With phonons alone in PBEsol, with the spins held in order, at 300 K, we obtain for Fe3AlH [Pm-3m] an electron-phonon resistivity ρe-ph at T = 300 K of 30.23 μΩ cm.
Calculations on Ti3Nb2Mo [C2/m] (spin-orbit: if heavy) with phonons alone in r²SCAN, at 300 K yield an electron-phonon resistivity ρe-ph at T = 300 K of 70.80 μΩ cm and an electron MFP at 300 K (r²SCAN, incl. SOC correction if any) of 1.8 nm.
With phonons alone in r²SCAN, at 300 K, we obtain for ScZrAs2 [R-3m] (spin-orbit: if heavy) an electron-phonon resistivity ρe-ph at T = 300 K of 24.54 μΩ cm and an electron MFP at 300 K (r²SCAN, incl. SOC correction if any) of 5.9 nm.
With phonons alone in r²SCAN, at 300 K, we obtain for Sr4Zn3Ge [Amm2] (spin-orbit: if heavy) an electron-phonon resistivity ρe-ph at T = 300 K of 73.16 μΩ cm and an electron MFP at 300 K (r²SCAN, incl. SOC correction if any) of 5.0 nm.
With the Boltzmann equation for a metal (on r²SCAN's electron-phonon coupling, with PBEsol's spin-orbit correction), we obtain for ZrTa3C4 [Cmmm] (spin-orbit: if heavy) an electron-phonon resistivity ρe-ph at T = 300 K of 22.90 μΩ cm, an electrical resistivity due to phonon scattering at 300 K in the direction of highest conductivity (r²SCAN plus any spin-orbit coupling correction) of 22.39 μΩ cm, a resistivity anisotropy ρ_max/ρ_min (r2SCAN, with any spin-orbit correction) of 1.05, an electron MFP at 300 K (r²SCAN, incl. SOC correction if any) of 4.4 nm, an electron transport relaxation time τtr at 300 K (Drude model, r2SCAN, incl. any SOC correction) of 5.0 fs and a r2SCAN resistivity of a square wire of width 8 nm at 300 K, including any spin-orbit correction of 27.2 μΩ cm.
Calculations on Fe5IrSi2 [R3m] with phonons alone in PBEsol, with the spins held in order, at 300 K yield an electron-phonon resistivity ρe-ph at T = 300 K of 14.27 μΩ cm and an electronic mean free path ℓ (300 K, phonon scattering only) of 16.0 nm.
With phonons alone in r²SCAN, at 300 K, we obtain for PrPd4Ag [P4/mmm] (spin-orbit: if heavy) an electron-phonon resistivity ρe-ph at T = 300 K of 20.23 μΩ cm and an electron MFP at 300 K (r²SCAN, incl. SOC correction if any) of 12.5 nm.
With phonons alone in PBEsol, with the spins held in order, at 300 K, we obtain for Fe3Zn5 [P4/mmm] an electron-phonon resistivity ρe-ph at T = 300 K of 14.84 μΩ cm and an electronic mean free path ℓ (300 K, phonon scattering only) of 11.8 nm.
With phonons alone in r²SCAN, at 300 K, we obtain for antiperovskite La3InO [Pm-3m] (spin-orbit: if heavy) an electron-phonon resistivity ρe-ph at T = 300 K of 26.64 μΩ cm and an electron MFP at 300 K (r²SCAN, incl. SOC correction if any) of 7.5 nm.
With phonons alone in r²SCAN, at 300 K, we obtain for ZrNb2C3 [P-3m1] (spin-orbit: if heavy) an electron-phonon resistivity ρe-ph at T = 300 K of 27.73 μΩ cm and an electron MFP at 300 K (r²SCAN, incl. SOC correction if any) of 4.4 nm.
With phonons alone in r²SCAN, at 300 K, we obtain for Zr8N5 [R-3m] (spin-orbit: if heavy) an electron-phonon resistivity ρe-ph at T = 300 K of 51.20 μΩ cm and an electron MFP at 300 K (r²SCAN, incl. SOC correction if any) of 3.2 nm.
Calculations on TcFe5 [P-3m1] with phonons alone in PBEsol, with the spins held in order, at 300 K yield an electron-phonon resistivity ρe-ph at T = 300 K of 69.78 μΩ cm and an electronic mean free path ℓ (300 K, phonon scattering only) of 2.7 nm.
Calculations on Ta2W5 [I4/mmm] (spin-orbit: if heavy) with the Boltzmann equation for a metal (on r²SCAN's electron-phonon coupling, with PBEsol's spin-orbit correction) yield an electron-phonon resistivity ρe-ph at T = 300 K of 4.29 μΩ cm, an electrical resistivity due to phonon scattering at 300 K in the direction of highest conductivity (r²SCAN plus any spin-orbit coupling correction) of 3.97 μΩ cm, a resistivity anisotropy ρ_max/ρ_min (r2SCAN, with any spin-orbit correction) of 1.28, an electron MFP at 300 K (r²SCAN, incl. SOC correction if any) of 28.6 nm, an electron transport relaxation time τtr at 300 K (Drude model, r2SCAN, incl. any SOC correction) of 29.8 fs and a r2SCAN resistivity of a square wire of width 8 nm at 300 K, including any spin-orbit correction of 19.6 μΩ cm.
With phonons alone in r²SCAN, at 300 K, we obtain for Y4CN [C2/m] (spin-orbit: if heavy) an electron-phonon resistivity ρe-ph at T = 300 K of 42.44 μΩ cm and an electron MFP at 300 K (r²SCAN, incl. SOC correction if any) of 5.7 nm.
With phonons alone in r²SCAN, at 300 K, we obtain for YZrNi2P2 [P-3m1] (spin-orbit: if heavy) an electron-phonon resistivity ρe-ph at T = 300 K of 25.32 μΩ cm and an electron MFP at 300 K (r²SCAN, incl. SOC correction if any) of 7.3 nm.
Calculations on Zr2Mo2C3 [R-3m] (spin-orbit: if heavy) with phonons alone in r²SCAN, at 300 K yield an electron-phonon resistivity ρe-ph at T = 300 K of 31.02 μΩ cm and an electron MFP at 300 K (r²SCAN, incl. SOC correction if any) of 3.8 nm.